Calculated properties

CrW₃O₁₂ in I4mm, tetragonal / SevenNet-l3i5 (machine-learned potential) (remark: without LO-TO splitting) / maximum zone-center phonon frequency (no LO-TO splitting) 1060 cm-1
CdZnMg₂O₄ in P1, triclinic, P1 atomic arrangement / rev-vdW-DF2 (remark: doubtful: it includes the strain energy of another functional's geometry) / enthalpy of formation -2.09 eV per atom
Al₂W₃Ta₂ in R3̄m, rhombohedral / DFT (PBEsol) / density of states within about 0.2 eV of the Fermi energy 0.663 states/eV per atom / Voigt–Reuss–Hill shear modulus 47.67 GPa / modulus of elasticity (Hill average) 133.2 GPa / C11 344.0 GPa / C12 172.3 GPa / C13 111.8 GPa
Ga2Al2P3Sb in Cm / GFN1-xTB (tight binding) (remark: without LO-TO splitting) / maximum zone-center phonon frequency (no LO-TO splitting) 402 cm-1
Ni2In in Pnma / DFT (PBEsol) / calculated band gap 0.00 eV
CuAg₇ in I4/mmm, tetragonal / hybrid DFT (HSE06) / calculated band gap 0.00 eV
Nb3Al in P4/mmm / r²SCAN-L / density of states within about 0.2 eV of the Fermi energy 0.678 states/eV per atom
AlGaMgSe₂TeS in P1, triclinic / hybrid DFT (HSE06) / calculated band gap 2.84 eV